Computed values

alpha-cristobalite SiO₂ (101) surface, single silanol coverage 4.9 /nm², reaction O-Hf(OEt)3* → O-Hf(OH)(OEt)2* + CH2=CH2 (alkene elimination; following O-H* + Hf(OEt)4 → O-Hf(OEt)3* + EtOH; the grafted Hf is bonded to one O and one OH of the surface), lateral cell area of 1.63 nm² | r²SCAN+rVV10 | O–H bond distance in the final state (FS) for the shorter of the two new bonds 0.96 angstrom | product O–H distance for the longer of the two bonds formed in the reaction 0.97 angstrom
amorphous WO₃ surface bearing 4.1 OH groups per square nanometer, a model of the native oxide on W metal, reaction BuPO3H2 → PC4H11O3(H)* (in which the surface's O-H bond parts, with what it took from the surface in brackets; BuPO3H2 = butylphosphonic acid), slab cell with a surface area of 1.46 nm² | r²SCAN+rVV10 (remark: one patch of a glass that a learned potential made) | O-H distance of the bond formed in the reaction, in the product geometry 1.05 angstrom